Computed values

## PSG with a 1:8 P:Si atomic ratio (modeled as Si₃₂P₄O₇₄), reaction P=O + HF → P(F)-OH of one molecule with one P=O bond, at one 1.45 Å bond picked as typical, with the attacked P bonded to O at 1.45, O at 1.55, O at 1.55 and O at 1.59 Å, and the double bond's O to 1 P, in the product
r2SCAN+rVV10 results
remark: the glass is a bond-switching model
net atomic charge on the attacked P (Bader): 3.82 e
Bader net atomic charge q(O) of the double-bond oxygen: -1.42 e
partial charge (Bader) on the molecule's F: -0.82 e
Bader charge on the transferred H atom: 0.67 e